First-principles data

Q: What does r2SCAN+rVV10 give for a tetragonal HfSiS(001)/orthorhombic CaPtO3(110) junction (remark: this method failed a lab check: work of separation)?
A: The interfacial work of separation is 1.65 J m-2.

Q: What does r2SCAN+rVV10 with HSE06 band edges give for the cubic Ag(111)/monoclinic CaGa4O7(110) interface (remark: this method failed a lab check: a barrier's change between two metals on one substrate)?
A: The n-type SBH is 1.32 eV and the p-type SBH is 3.17 eV.

Task: estimate the r2SCAN+rVV10 result for a cubic FeNi3(111)/rhombohedral GeSb2Te4(0001) junction (remark: this method failed a lab check: work of separation).
Answer: interfacial work of separation 1.47 J m-2

Task: estimate the r2SCAN+rVV10 result for a hexagonal Mg(0001)/tetragonal MgGeAs2(110) junction (remark: this method failed a lab check: work of separation).
Answer: interfacial work of separation 1.13 J m-2

Task: estimate the r2SCAN+rVV10 with HSE06 band edges result for a monoclinic SrGeO3(10-1)/orthorhombic Ag3PS4(010) heterostructure.
Answer: valence-band edge of SrGeO3 above that of Ag3PS4 -2.21 eV and conduction-band edge of SrGeO3 above that of Ag3PS4 0.762 eV

Q: What does r2SCAN+rVV10 with HSE06 band edges give for a cubic InSb(110)/orthorhombic BaTiO3(010) heterostructure?
A: The valence-band edge of InSb above that of BaTiO3 is 3.06 eV and the conduction-band edge of InSb above that of BaTiO3 is -0.371 eV.

Q: What does r2SCAN+rVV10 give for a tetragonal BaNb4O6(001)/tetragonal LaOF(001) junction (remark: this method failed a lab check: work of separation)?
A: The interfacial work of separation is 1.58 J m-2.

Q: What does r2SCAN+rVV10 give for a tetragonal Zr2Ni(211)/cubic MgCu2(110) junction?
A: The interfacial work of separation is 3.24 J m-2, the minimum interfacial distance is 2.30 angstrom and the work function difference (Zr2Ni minus MgCu2) is -0.202 eV.